DFT results

| compound | symmetry | case | method | remark | result |
|---|---|---|---|---|---|
| MnFe₅ | P2/m | +0.5% biaxial strain in the (010) plane | DFT (PBEsol) | - | density of states within about 0.2 eV of the Fermi energy 1.040 states/eV per atom; near-EF spin polarization 45.94 %; maximum local spin moment 2.225 μB; E(ε) − E(0) 0.692 meV/atom; direction-averaged in-plane stress σip (positive for tension) 2.089 GPa |
| CuAl | Pm-3m | - | AM05 | - | density of states within about 0.2 eV of the Fermi energy 0.320 states/eV per atom; Fermi-surface average of vF 8.745 10⁵ m/s |
| ordered CdSe₀.₇₅S₀.₂₅ | Pm-3m | +2% biaxial strain in the (001) plane | DFT-LDA | doubtful | density of states within about 0.2 eV of the Fermi energy 0.191 states/eV per atom |
| In₃AlN₂Sb₂ | Pmm2 | -0.8% uniaxial strain along [010] | PW91 | - | density of states within about 0.2 eV of the Fermi energy 0.354 states/eV per atom |